SCAN run on BiSbTe₃, Bi_Te⁰ defect (next to 2 Bi and 1 Sb) in a sheet, 20-site supercell (remark: doubtful) finished: vacuum work function = 5.33 eV
PET-OMat-S (machine-learned potential) run on TiCrBr₃Cl₃, 2D sheet (remark: doubtful: the cell and its end members may not have kept one structure) finished: enthalpy of mixing from the two-dimensional end members TiCrCl₆ and TiCrBr₆ of the same structure type = 1.694 meV atom⁻¹
HSE06 run on GeHf₂N₄ in No. 6 finished: computed VBM–CBM gap = 2.63 eV
optB88-vdW run on Pb₄S₂SeTe in No. 160, V_Pb⁰ defect (next to 6 S), 32-atom supercell, referenced to the pure elements (remark: doubtful: it includes the strain energy of another functional's geometry) finished: ΔEf = 2.79 eV
LDA run on BeAgGaS₃ (100) surface in No. 2, 14.6 Å thick film finished: nearest-neighbor distance averaged over all atoms = 2.168 Å, height difference between the highest and lowest nuclei in the film = 16.63 Å, min. internuclear distance = 1.968 Å
r2SCAN run on MgIn₂HfO₆ (112̄0) surface in No. 164, 5.2 Å thick film finished: nearest-neighbor distance averaged over all atoms = 2.048 Å, height difference between the highest and lowest nuclei in the film = 3.930 Å, min. internuclear distance = 1.991 Å
MACE-MPA-0+D3(BJ) (machine-learned potential) run on HfZrS₃Se in No. 156, As_Se defect (next to 3 Hf), site fraction 1/6 finished: energy of substitution = 2.09 eV
mBJ run on ordered Mg₀.₇₅Zn₀.₂₅Se in No. 215 finished: harmonic mean of the directional hole effective masses = 0.635 m_e